Computed values

In3AlP4 [R-3m], (11-20) surface, 3.8 Å film | DFT (r2SCAN) | E_surf 0.52 J/m2
Zr4CSb2As [No. 164], (11-20) face, 7.2 Å film | PET-OMAD-S (machine-learned potential) | E_surf 1.60 J/m2
ZrTa2C3 [C2/c], (010) surface, 9.6 Å film | PET-OMat-S (machine-learned potential) | E_surf 2.82 J/m2
Pt-Ni-Ga compound Pt4Ni4Ga [No. 139], (100) face, 7.8 Å film | hybrid DFT (HSE06) (remark: doubtful: it includes the strain energy of another functional's geometry) | E_surf 1.95 J/m2